Calculated properties

When Mo(OH)Cl on β-Mo2N(001) with both Mo and N atoms in the terminating layer is calculated with optB88-vdW//rev-vdW-DF2 (remark: the same calculation in rev-vdW-DF2 missed its lab check), the E_form using solid Mo and HCl, H2O and H2 gases as references is -2.33 eV. We ran rev-vdW-DF2 on PO* on Ru(10-15) (remark: this method missed its lab check) and found that its energy of formation from H2O(g), PH3(g) and H2(g) is -2.79 eV. When one N atom replacing one O atom in amorphous In-Zn oxide (In:Zn atomic ratio 2:1) (O site whose first shell was In (2.09, 2.22, 2.25 Å) and Zn (2.47 Å), electron chemical potential at the CBM, atomic chemical potentials set by ½N2 and ½O2) is calculated with DFT-HSE06 (remark: a learned potential made the glass; not checked against measurements, and a related check on crystals missed; a single hole may be bound too weakly; one site in one model), the E_f (q = 0) is 4.71 eV. When NBN* on Rh(111) is calculated with r2SCAN+rVV10//rev-vdW-DF2 (remark: the same calculation in rev-vdW-DF2 missed its lab check; the slab's lower magnetic state isn't used), the energy of formation from NH3(g), BH3(g) and H2(g) is 0.00 eV. When NH2 adsorbed on Mo(110) precovered with 12.5 CO per nm² (1.12 nm² cell) is calculated with optB88-vdW//rev-vdW-DF2 (remark: the same calculation in rev-vdW-DF2 missed its lab check on clean surfaces), the reaction energy of formation from gaseous NH3 and gaseous H2 is -0.42 eV and the change in E_ads with respect to the pristine surface (positive = less strongly bound) is 0.84 eV. When SiI2OCH3 adsorbed on Si-terminated ZrSi2(021) (axes c < a < b) is calculated with RPBE//rev-vdW-DF2 (remark: the same calculation in rev-vdW-DF2 missed its lab check), the ΔE_form against gas-phase CH4, H2O, SiH4, HI and H2 is -1.06 eV. When Nb(CH2) on Si-terminated NbSi2(10-12) is calculated with r2SCAN+rVV10//rev-vdW-DF2 (remark: the same calculation in rev-vdW-DF2 missed its lab check), the formation energy referenced to solid Nb and gas-phase CH4 and H2 is 0.53 eV. We ran RPBE//rev-vdW-DF2 on NiI* on the Ni-terminated δ-Ni2Si(100) surface (axes b < a < c) (remark: the same calculation in rev-vdW-DF2 missed its lab check) and found that its formation energy referenced to solid Ni and gas-phase HI and H2 is -1.75 eV. When O at an interstitial site in low-density amorphous InGaZnO4, ρ = 5.24 g cm⁻³ (at a site where it rests at charge 0 as a peroxide ion, with O bonded to Ga at 1.87 Å, Zn at 2.11 Å, and O bonded to Ga at 1.91 Å, In at 2.54 Å, Fermi level at the conduction band minimum, against ½O2) is calculated with DD-PBE0 (remark: a learned potential made the glass; not checked against measurements, and a related check on crystals missed; a single hole may be bound too weakly; one site in one model; a lower form of another sort isn't counted), the E_f (q = -1) is -0.04 eV. When fluorine substituting for oxygen in amorphous indium gallium zinc oxide (In:Ga:Zn = 4:1:1) (O site with d(O–Ga) = 1.82 Å and d(O–In) = 2.11, 2.17 Å in the defect-free cell, εF at CBM, μ = ½E(F2) and ½E(O2)) is calculated with DFT-r2SCAN (remark: a learned potential made the glass; not checked against measurements; one site in one model), the E_f (q = +1) is -1.53 eV. We ran DD-PBE0 on one N atom replacing one O atom in amorphous Ga-Zn oxide (Ga:Zn atomic ratio 1:1) (at an O site with original bond lengths of 1.80 and 1.83 Å (Ga–O) and 1.95 Å (Zn–O), EF at the CBM, relative to ½N2 and ½O2) (remark: a learned potential made the glass; not checked against measurements, and a related check on crystals missed; a single hole may be bound too weakly; one site in one model) and found that its E_f (q = 0) is 4.62 eV. We ran DFT-r2SCAN on fluorine substituting for oxygen in amorphous indium gallium zinc oxide (In:Ga:Zn = 1:1:4) (at an O site with original Zn–O bonds of 1.97 and 1.97 Å and In–O bonds of 2.08 and 2.48 Å, EF at the CBM, referenced to ½F2 and ½O2) (remark: a learned potential made the glass; not checked against measurements; one site in one model; in a larger cell the conduction band may take its electrons) and found that its E_f (q = -1) is 0.82 eV. When one F atom replacing one O atom in amorphous In-Zn oxide (In:Zn atomic ratio 5:1) (O site with Zn–O = 2.07 Å and In–O = 2.16, 2.19, 2.33 Å before defect formation, EF = E_CBM, chemical potentials from ½F2 and ½O2) is calculated with HISS (remark: a learned potential made the glass; not checked against measurements; one site in one model; includes a lasting rearrangement of the glass), the E_f (q = -1) is 0.86 eV. We ran RPBE//rev-vdW-DF2 on Sc(CH3NCH2)(N(CH3)2)2 adsorbed on Sc/Si-terminated ScSi(010) (axes c < a < b) (remark: the same calculation in rev-vdW-DF2 missed its lab check; the program warned about an electronic state) and found that its E_form using solid Sc and CH4, NH3 and H2 gases as references is 4.07 eV. When CHCHCHCHC on Al-terminated θ-CuAl2(001) is calculated with r2SCAN+rVV10//rev-vdW-DF2 (remark: the same calculation in rev-vdW-DF2 missed its lab check), the reaction energy of formation from gaseous CH4 and gaseous H2 is 6.42 eV. We ran HSE06 (relaxed in HSE06) on one F atom replacing one O atom in amorphous In-Ga oxide (In:Ga atomic ratio 2:1) (at an O site with original Ga–O bonds of 1.92 and 1.93 Å and In–O bonds of 2.12 and 2.17 Å, EF at the CBM, referenced to ½F2 and ½O2) (remark: a learned potential made the glass; not checked against measurements; one site in one model) and found that its E_f (q = +1) is -0.72 eV. We ran DD-PBE0 on a-In-Ga-Zn-O (In:Ga:Zn = 2:1:1) containing an F_i defect (fluoride site in the -1 state, F bound to 2 Zn (1.96, 2.03 Å), EF at the CB edge, ref. ½F2) (remark: a learned potential made the glass; not checked against measurements; one site in one model) and found that its E_f (q = -1) is -3.39 eV. When SiHN(C(CH3)(NCH3))(CH3) adsorbed on Si-terminated IrSi(011) (axes b < a < c) is calculated with optB88-vdW//rev-vdW-DF2 (remark: the same calculation in rev-vdW-DF2 missed its lab check), the formation energy referenced to gas-phase CH4, NH3, SiH4 and H2 is 1.08 eV. We ran r2SCAN+rVV10//rev-vdW-DF2 on SiFI adsorbed on Si/Ti-terminated C54-TiSi2(131) (axes a < b < c) (remark: the same calculation in rev-vdW-DF2 missed its lab check; some starts fell apart, so it may be short-lived) and found that its formation energy referenced to gas-phase HF, SiH4, HI and H2 is -3.99 eV. When interstitial F in amorphous In-Ga-Zn oxide (In:Ga:Zn = 4:2:3) (at a site where it rests at charge -1 as a fluoride ion, with F bonded to In at 2.09 Å, In at 2.09 Å, Fermi level at the conduction band minimum, against ½F2) is calculated with HSE06 (relaxed in HSE06) (remark: a learned potential made the glass; not checked against measurements; one site in one model; includes a lasting rearrangement of the glass), the E_f (q = -1) is -4.01 eV. We ran r2SCAN+rVV10//rev-vdW-DF2 on CHNC(CH3)NC adsorbed on Ni(111) (remark: the same calculation in rev-vdW-DF2 missed its lab check) and found that its energy of formation from CH4(g), NH3(g) and H2(g) is 5.99 eV. When Co(CO) on Co/Si-terminated CoSi(100) with 13.7 preadsorbed Si atoms per nm² (slab cell with a surface area of 1.17 nm²) is calculated with optB88-vdW//rev-vdW-DF2 (remark: the same calculation in rev-vdW-DF2 missed its lab check on clean surfaces), the E_form using solid Co and CH4, H2O and H2 gases as references is 0.66 eV and the change in E_ads with respect to the pristine surface (positive = less strongly bound) is -0.95 eV. When CuO(hfac)/Cu(111) (hfac: hexafluoroacetylacetonate) is calculated with RPBE//rev-vdW-DF2 (remark: the same calculation in rev-vdW-DF2 missed its lab check), the ΔEf (vs. Cu(s), H2O(g), CH4(g), HF(g), H2(g)) is 12.94 eV. We ran DFT-r2SCAN on a near-interface hydrogen interstitial in HfO2/SiO2/strained Si0.75Ge0.25(001) (lattice-matched in plane to Si) (0.6 Å into the amorphous SiO2 from interface 4, the lower (001) face of Si0.75Ge0.25 against SiO2, bonded to 2 Si at charge +1, bonded to 1 Si at charge -1, Fermi level at the VBM of Si0.75Ge0.25, against H2 molecules) (remark: one site in one model; its depth differs with its charge; not checked against measurements) and found that its E_f (q = +1) is 1.14 eV and its E_f (q = -1) is 1.50 eV.